Computed values

PBE+D3 run on Mg2AsI(11-20) (R3m), 4.5 Å slab finished: electron affinity = 3.23 eV
PBEsol run on In3GaSe3S, two-dimensional (2D) nanosheet finished: electron affinity = 4.44 eV
PBE+D3(BJ) run on platinum disulfide (P-3m1), two-dimensional (2D) nanosheet, 1-layer-thick film finished: electron affinity = 4.54 eV
PW91 run on Ga2NP(11-20) (P3m1), 3.5 Å slab finished: electron affinity = 3.20 eV
PBEsol run on InAl2Sb3(11-20) (P3m1), 8.9 Å slab finished: electron affinity = 4.10 eV
RPBE run on germanium telluride, (11-20) thin film, ~10 Å thick, outermost Ge replaced by Pb finished: electron affinity = 3.56 eV
PBE run on magnesium phosphide(1 1 1) (Pn-3m), 10.4 Å slab finished: electron affinity = 3.03 eV
LDA run on zinc iodide (P42/nmc), two-dimensional (2D) nanosheet, number of layers: 3 finished: electron affinity = 3.58 eV
HSE03 run on CdZnS2(11-20) (P3m1), 5.9 Å slab finished: electron affinity = 3.44 eV
PBE run on HfZrO4 (Pc), (010) surface, 15.2 Å film finished: electron affinity = 3.61 eV
LDA run on Janus PtSSe (P3m1), sheet, 1 layer (remark: doubtful) finished: electron affinity = 5.14 eV
PBE run on wurtzite MgTe (P63mc), (10-10) surface, 16.0 Å film finished: electron affinity = 3.43 eV
PBE run on SnSi2 (C2/m), (100) surface, 6.2 Å film, hydrogen-capped finished: electron affinity = 3.75 eV
AM05 run on Ga3As2Sb(0 1 0) (Imm2), 12.5 Å slab finished: electron affinity = 3.86 eV
PBE run on aluminum oxide(11-20) (R-3), 4.8 Å slab finished: electron affinity = 3.51 eV; vs experiment: Al2O3 (phase not stated): electron affinity 1.92 eV
r²SCAN run on alpha-cristobalite germania(0 0 1) (P41212), 10.8 Å slab finished: electron affinity = 5.52 eV
PBE run on potassium bismuth sulfide(1 1 0) (P4/mmm), 17.8 Å slab finished: electron affinity = 4.17 eV
optB88-vdW run on m-hafnia(0 1 0), 10.3 Å slab finished: electron affinity = 1.72 eV; vs experiment: HfO2 (phase not stated): electron affinity 2.7 eV
HSE06 run on chalcopyrite copper aluminum ditelluride(1 1 0), 4.2 Å slab finished: electron affinity = 3.48 eV
HSEsol run on Cd2HgSeTe2(11-20) (P3m1), 4.5 Å slab finished: electron affinity = 3.43 eV
PBE+D3 run on Ga3Al3As2PSb3(10-10) (P31m), 18.8 Å slab finished: electron affinity = 3.94 eV
r²SCAN run on wurtzite magnesium oxide(10-10) (P63mc), 11.4 Å slab finished: electron affinity = 2.13 eV; vs experiment: MgO (Fm-3m): electron affinity 0.85 eV
r²SCAN run on WMoSe4 (Pmma), two-dimensional (2D) nanosheet, 1-layer-thick film finished: electron affinity = 3.73 eV
r²SCAN+D3(BJ) run on Sn3ZnO4 (Pmm2), sheet, 1 layer (remark: doubtful) finished: electron affinity = 2.23 eV
r²SCAN+rVV10 run on cubic diamond (carbon), (1 1 1) face, d_slab = 16.5 Å, hydrogen termination finished: electron affinity = 0.56 eV
LDA run on boron nitride (P-6m2), two-dimensional (2D) nanosheet, number of layers: 2 (remark: doubtful) finished: electron affinity = 1.81 eV; vs experiment: BN (cubic, F-43m): electron affinity -0.3 eV
r²SCAN run on GaAl4Sb5 (Imm2), (010) surface, 10.9 Å film finished: electron affinity = 4.18 eV
HSE03 run on Cd2HgS2Te (P3m1), (11-20) surface, 8.6 Å film finished: electron affinity = 4.07 eV
AM05 run on CdTiBr3Cl3, two-dimensional (2D) nanosheet finished: electron affinity = 5.49 eV
HSE06 run on NaZnSb, (100) film, about 11 Å thick, with Li for the outermost Na finished: electron affinity = 3.72 eV
HSE06@PBE run on antimony sulfide (C2/m), two-dimensional (2D) nanosheet, 1-layer-thick film finished: electron affinity = 4.52 eV
PBE run on MgGeP2 (Pna21), (010) surface, 4.1 Å film finished: electron affinity = 4.14 eV